First-principles data

Formula & Space group & Case & Functional & Remark & Result \\
\hline
WTc4Si3 & I4/mcm & (100) surface & r2SCAN & - & E_vac − E_F 4.48 eV \\
AuTaO4 & C2/c, no. 15 & - & r2SCAN+rVV10 & - & magnetic moment per atom 0.00 μB per atom \\
CuSiPS & R3m, no. 160 & - & r2SCAN+rVV10 & - & density 3.66 g/cm3; energy relative to the most stable decomposition products -6 meV atom⁻¹; cohesive energy of the solid 4.31 eV per atom \\
RbNaNb2Se4 & P2_1/m, no. 11 & - & r2SCAN+rVV10 & - & compression modulus 62 GPa \\
KCuO2 & Pmmm, no. 47 & - & r2SCAN+U & - & shear elastic modulus 31 GPa; elastic modulus (E) 81 GPa \\
Ag3PSe4 & C2, no. 5 & temperature: 600, bands: hse06, doping: 21 & Boltzmann transport at a constant relaxation time (r2SCAN's bands fitted to HSE06's, with spin-orbit coupling) & - & peak thermoelectric power factor (PF) for holes at 600 K with a constant relaxation time of 10 fs 42.3 μW/(cm K²); p-type PF_max (best axis, 600 K, τ = 10 fs) 59.7 μW/(cm K²); best-to-worst-axis S²σ ratio at 600 K, at the hole concentration that maximizes the best-axis S²σ 2.3 \\
SiP & C2/m, no. 12 & - & r2SCAN & - & magnetic moment per atom 0.00 μB per atom \\
Ba3TiO5 & Amm2, no. 38 & - & r2SCAN & - & hydrostatic piezoelectric charge coefficient 23.3 pC/N; minimum principal piezoelectric strain coefficient for a field along the polar axis -13.3 pC/N; largest shear component of the piezoelectric tensor d_ij 101.6 pC/N; maximum thickness-shear mode (TSM) coupling k² 29.9 % \\
HfTe2 & R-3m, no. 166 & - & r2SCAN+D4, with independent particles & - & 248 nm k value of the film 1.91; film RI at 248 nm 2.40 \\
TlPb2LaSnSe4S & R3m, no. 160 & gap: HSE06, wavelength: 365, period: 100, width: 30, height: 150 & an index that was given by hand & with an index that was given by hand & wire-grid polarizer transmittance at 365 nm 58 %; film RI at 365 nm 4.02; 365 nm k value of the film 2.46 \\
Sn3TeS5(2-1-13) slab & P31m, no. 157 & - & r2SCAN+rVV10 & - & surface energy per unit area 0.35 J m⁻² \\
TaV3O6 & R3, no. 146 & - & r2SCAN+U+rVV10 & - & average volume per atom 10.7 Å³ per atom \\
Y3InTe6 & Cmc21 & (110) surface & r2SCAN & - & ionization potential 5.42 eV \\
SnGe4S6 & F-43m & - & r2SCAN & - & computed band-gap energy 1.88 eV \\
Ba3Bi2O6 & I4/mmm & - & HSE06 & - & computed direct gap E_g^dir 1.67 eV \\
Cs5As6I & P-6m2, no. 187 & - & r2SCAN+rVV10 & - & formation enthalpy -0.66 eV per atom \\